Calculated properties

Within r²SCAN, Aurivillius-phase lead bismuth niobate (Cmc21, no. 36) is found to have a number of 6s electrons per lead atom in filled states of 1.9, a DOS-weighted average of E − E_VBM over occupied Pb 6s states of -5.01 eV, a number of 6p electrons per lead atom in filled states of 0.8, a DOS-weighted average of E − E_VBM over occupied Pb 6p states of -3.34 eV, a number of 6s electrons per bismuth atom in filled states of 1.7 and a DOS-weighted average of E − E_VBM over occupied Bi 6s states of -8.18 eV.

Within r2SCAN+rVV10, aluminum monoselenide (P63mc, no. 186) is found to have a number of 3p electrons per aluminum atom in filled states of 1.8, a number of 4p electrons per selenium atom in filled states of 4.5 and a DOS-weighted average of E − E_VBM over occupied Se 4p states of -3.27 eV.